r2SCAN+rVV10 run on ferroelectric o-phase (Pca21) Hf0.5Zr0.5O2 (001) layer between two grounded Ti-terminated TiN (111) contacts, 8 cation planes thick, ordered alloy, rock-salt TiN strained to fit the film, abrupt single-domain model, polarization counted from cubic fluorite, with 1 O removed for each outermost cation at its top interface, polarized away from the top interface, planes counted from the interface that the polarization points away from (remark: not checked against measurements; the film became distorted at an interface) finished: out-of-plane component of the cation–anion relative polar displacement for cation layer 2 = 0.23 Å, out-of-plane component of the cation–anion relative polar displacement for cation layer 3 = 0.25 Å, out-of-plane component of the cation–anion relative polar displacement for cation layer 4 = 0.25 Å, out-of-plane component of the cation–anion relative polar displacement for cation layer 5 = 0.25 Å, out-of-plane component of the cation–anion relative polar displacement for cation layer 6 = 0.25 Å, out-of-plane component of the cation–anion relative polar displacement for cation layer 7 = 0.17 Å